According to GGA-PBEsol, the (110) surface of Sc2ZnPb (P4/mmm) (9.8 Å film) has a N(E) within ~0.2 eV of E<sub>F</sub> of 1.100 states/eV per atom.
According to PBE+D3(BJ), a two-dimensional structure of B<sub>2</sub>S<sub>2</sub>Te (P-3m1, No. 164) (2-layer-thick film) (remark: doubtful: differences from other cells or methods may come from unequal k-meshes, smearings or other settings) has a N(E) within ~0.2 eV of E<sub>F</sub> of 0.298 states/eV per atom.
According to GGA-PBE, NiVSi (F-43m, No. 216) has a N(E) within ~0.2 eV of E<sub>F</sub> of 1.294 states/eV per atom, a mean carrier speed at the Fermi energy of 1.387 10⁵ m/s, a spin polarization near the Fermi level of 84.16 % and a largest single-site spin moment (m<sub>max</sub>) of 0.856 Bohr magnetons.
At the GGA-PBE level, a TiHfN(100) slab (Cmmm, No. 65) (10.4 Å thick film) shows a N(E) within ~0.2 eV of E<sub>F</sub> of 0.650 states/eV per atom.
According to GGA-PBEsol, a fcc Au(001) slab (12.2 Å thick film) has a N(E) within ~0.2 eV of E<sub>F</sub> of 0.271 states/eV per atom.
At the DFT-LDA level, a NiPdCoFe<sub>3</sub>(010) slab (Amm2, No. 38) (5.3 Å thick film) shows a N(E) within ~0.2 eV of E<sub>F</sub> of 1.085 states/eV per atom, a spin polarization near the Fermi level of -58.73 % and a largest single-site spin moment (m<sub>max</sub>) of 2.885 Bohr magnetons.
According to WC, a two-dimensional structure of 2H-TaS<sub>2</sub> (2-layer-thick film) has a N(E) within ~0.2 eV of E<sub>F</sub> of 0.747 states/eV per atom.
At the DFT-LDA level, a (110)-oriented film of Co (approximately 9 Å thick, with Pd on the outermost Co sites) shows a N(E) within ~0.2 eV of E<sub>F</sub> of 1.172 states/eV per atom, a spin polarization near the Fermi level of -60.68 % and a largest single-site spin moment (m<sub>max</sub>) of 1.734 Bohr magnetons.
According to GGA-PBE, an AlAgCo<sub>4</sub>Ti<sub>2</sub>(100) slab (Cmmm, No. 65) (6.0 Å thick film) has a N(E) within ~0.2 eV of E<sub>F</sub> of 0.650 states/eV per atom.
At the r²SCAN level, Ti3O2 (R-3c) (remark: doubtful) shows a N(E) within ~0.2 eV of E<sub>F</sub> of 0.281 states/eV per atom.
According to DFT-LDA, an ordered W<sub>0.5</sub>Mo<sub>0.5</sub>Ge<sub>0.5</sub>Si<sub>1.5</sub>(010) slab (Amm2, No. 38) (4.6 Å thick film) has a N(E) within ~0.2 eV of E<sub>F</sub> of 0.656 states/eV per atom.
According to r²SCAN, FeB-type PtY has a N(E) within ~0.2 eV of E<sub>F</sub> of 0.535 states/eV per atom.
According to DFT-LDA, zincblende Sn<sub>0.5</sub>Ge<sub>0.5</sub> (remark: doubtful) has a N(E) within ~0.2 eV of E<sub>F</sub> of 0.076 states/eV per atom.
According to GGA-PBE, ordered Si<sub>0.75</sub>Ge<sub>0.25</sub> (Cc, No. 9) (remark: doubtful) has a N(E) within ~0.2 eV of E<sub>F</sub> of 0.107 states/eV per atom.
According to GGA-PBE, a delta′-Ti<sub>2</sub>N(110) slab (7.3 Å thick film) has a N(E) within ~0.2 eV of E<sub>F</sub> of 0.905 states/eV per atom.
According to rev-vdW-DF2, a two-dimensional structure of Ge<sub>2</sub>C<sub>3</sub> (R3m, No. 160) (2-layer-thick film) has a N(E) within ~0.2 eV of E<sub>F</sub> of 0.128 states/eV per atom.